DFT results

[PET-OMat-S (machine-learned potential)] triclinic NiLaO₄ (P1̄), under uniaxial strain of +2% in the [001] direction (remark: without LO-TO splitting): maximum zone-center phonon frequency (no LO-TO splitting) = 820 cm⁻¹
[DFT (PBEsol)] Zn2SnSe4 (I-4), at 1.5 GPa: calculated direct band gap = 0.756 eV